Simulation summary

pristine Ir(111), surface Ir atom (bonded to 9 Ir, and to Br of the adsorbate; level with the adsorbate-free surface's top heavy atom; one of 3 alike) beside adsorbed atomic Br, coverage 0.98 per nm²
functional: PBEsol ΔSCF on r²SCAN+rVV10 geometries
Ir 4f7/2 XPS peak position on a Fermi-referenced binding-energy scale calibrated with one measured line: 60.47 eV
iridium 4f7/2 core-electron binding energy shift (ΔCEBE) from the same level in the substrate: -0.34 eV

SiHI adsorbed on Si-terminated tetragonal WSi2(112)
functional: rev-vdW-DF2
net Bader charge of the adsorbate: 0.02 e
work function change upon adsorption at one adsorbate per 1.24 nm²: 0.14 eV
highest harmonic vibrational frequency of the adsorbate: 2113 cm-1

tetragonal HfO2 in P42/nmc with Al at 6.25% and Ti at 3.12% of the cation sites and O vacancies at 1.56% of the O sites for charge neutrality, stress-free, one quasi-random Hf29Al2TiO63 cell
functional: DFT (PBEsol)
remark: not checked against measurements; the tetragonal cell is distorted, and is tetragonal only on average
theoretical energy band gap (counting any defect levels): 3.10 eV

PtCl2(CO)* -> PtCl(CO)* + Cl* on PtSi(011) with Si termination, in the b < a < c setting
functional: rev-vdW-DF2
remark: this method missed its lab check; the saddle is mainly another motion than the bond's breaking; further bonds break past the saddle
forward barrier Ea,fwd, referenced to the adsorbed reactant: 0.01 eV

the gas-phase dissociation Me2S2 → CH3SSCH2 + H, parent molecule: dimethyl disulfide
functional: r²SCAN-D4//ωB97X-D3(BJ)
remark: not checked against measurements
D_0: 3.83 eV

isolated P⁰–Cu⁰ atom pair, lowest electronic state found, positive if the Cu end is positive
functional: scalar-relativistic r²SCAN
dipole moment at R = 1.8 Å: 2.49 D
dipole moment at R = 2 Å: 2.64 D

Cu2O(100) slab with 5.6 bridge-bonded OH per nm² (native Cu oxide model), reaction O-H* + RuO4 → O* and (RuO4·H)*, 1.43 nm² cell, gas at 10 Pa
functional: transition-state theory on HSE06-D3(BJ)//r²SCAN+rVV10
remark: r2SCAN+rVV10 missed its lab check on sticking probabilities; an electron probably moves on adsorption; its electronic state is in doubt
log10(k/s⁻¹) from the adsorbed state at 250 °C: 6.5

amorphous InGaZnO4 of low density (4.75 g/cm³), O atom (bonded to 3 In; 3.18 Å from the defect) at interstitial H (charge +1; as a hydroxyl; nearest metals In at 2.8 Å, In at 2.8 Å, Ga at 2.8 Å, In at 2.9 Å and Ga at 2.9 Å)
functional: HSE06 on r²SCAN geometries
remark: such values missed their lab check; a learned potential made the glass
¹⁷O NMR quadrupolar coupling parameter C_Q: 5.80 MHz

Nb2C [Pnma], r2SCAN structure, axes b < c < a
functional: hybrid DFT (HSE06)
ρλ along the a axis at constant λ: 44.2 ×10⁻¹⁶ Ω m²
(ρ₀λ)_b, constant mean free path: 45.0 ×10⁻¹⁶ Ω m²
(ρ₀λ)_c, constant mean free path: 31.4 ×10⁻¹⁶ Ω m²
ρ×λ figure of merit (constant mean free path, from the isotropic average of the conductivity tensor): 39.1 ×10⁻¹⁶ Ω m²

3C-carborundum [F-43m], Cu-on-C substitution (Cu_C)
functional: DFT (r2SCAN)
dNN(Cu–C) at q = +3: 2.12 Å
off-center displacement of Cu (charge state +3): 1.36 Å
dNN(Cu–Si) at q = +2: 2.15 Å
off-center displacement of Cu (charge state +2): 0.19 Å

thermal ALD of RuSi on Ru/Si-terminated CsCl-type RuSi(110) from RuCp2, then SiH3N(CH3)2, doses: 10 Pa for 2 s then 100 Pa for 10 s, with 5 s purges
functional: a mean-field microkinetic model on RPBE//rev-vdW-DF2 (worse than guessing on published processes)
remark: this model missed its lab check; growth from the precursor alone may be false; the model has no sink for the precursor's carbon, so any that stays limits growth; no growth of RuSi, with solid C favoured; that may be false, as this functional puts deposition too far uphill
net GPC (Ru, 100 °C): 0.00 atoms/nm²
net GPC (Si, 100 °C): 0.00 atoms/nm²

the gas-phase dissociative electron attachment e⁻ + SiCl3(NCO) → SiCl2(NCO) + Cl⁻
functional: CCSD(T)//ωB97X-D3(BJ)
remark: not checked against measurements
0 K thermochemical limit for the reaction: 1.25 eV